With r2SCAN meta-GGA, we obtain for NaMg2Sc2Zr2N3 (space group P-3m1) a D_calc of 3.77 g cm⁻³, a signed distance to the hull of all other phases (positive above) of 84 meV atom⁻¹, a cohesion energy of 5.04 eV/atom and a N(EF) of 0.47 per eV per atom. With r2SCAN meta-GGA, we obtain for InCsO₂(110) (space group I4̄2d, no. 122) an E_surf of 0.80 J m⁻².